Calculated properties

## Na3YU2Te6 (C2/m)
r²SCAN+rVV10 results
mean Bader basin volume (Na): 10.1 Å³
mean Bader basin volume (Y): 16.7 Å³
mean Bader basin volume (U): 24.4 Å³
mean Bader basin volume (Te): 48.7 Å³